DD-PBE0 on HSE06 geometries gives the v_{C}-v_{C} associate in 4H-carborundum (space group P6₃mc) (4H structure, complex on a C k-site and a second C k-site, net charge -1, spin state S = 1/2, approximate point group C1) a sum of C atomic spin populations of 0.26 electrons and a sum of Si atomic spin populations of 0.74 electrons.